PET-OMAD-S (machine-learned potential) gives zinc blende aluminum nitride (+3.6% shear strain between [001] and [110]) an energy relative to the unstrained cell of 6.925 meV/atom and a shear stress of 5.892 GPa. PBEsol+D3(BJ) predicts that ZnAsS3 in #12 (+0.5% biaxial strain in the (001) plane) has a volume of 19.3 Å³/atom. DFT-r2SCAN gives Pt2CuZn5 in #139 a density of 11.83 g/cm³, a mean distance to the nearest neighbour of 2.672 Å, a lattice constant a of 5.429 Å, a lattice constant c of 7.434 Å and a mean distance from the Pt site to its 12 nearest neighbours of 2.686 Å. DFT-PBEsol predicts that ordered Hg0.5Zn0.5SnS2 in #12 has a density of 6.131 g/cm³, a mean distance to the nearest neighbour of 2.488 Å, a lattice constant a of 13.48 Å, a lattice constant b of 3.927 Å, a lattice constant c of 6.509 Å and a β of the conventional cell of 96.62 °. DFT-r2SCAN gives Ta2V2WRu in P4mm a density of 13.59 g/cm³, a mean distance to the nearest neighbour of 2.674 Å, a mean distance from Ta to its 14 nearest neighbours of 2.895 Å and a mean distance from V to its 14 nearest neighbours of 2.879 Å. DFT-PBEsol gives NaTe in #2 a lowest optical phonon at the zone centre (negative if imaginary) of 61.88 cm⁻¹. MACE-MPA-0 (machine-learned potential) predicts that Pd10ZnAg in #12 has a shear modulus (Hill average) of 43.91 GPa, a Young's modulus (Hill average) of 119.2 GPa, a Poisson's ratio (Hill average) of 0.357, a longitudinal speed of sound in a polycrystal of 4.240 km/s, a transverse speed of sound in a polycrystal of 1.997 km/s and an elastic Debye temperature of 268.1 K. DFT-HSE06 predicts that NbAgCo2Ni2 in #44 has a density of states within about 0.4 eV of the Fermi level of 0.374 states/eV per atom, a spin polarisation near the Fermi level of -1.74 % and a largest spin moment on one atom of 2.053 μB.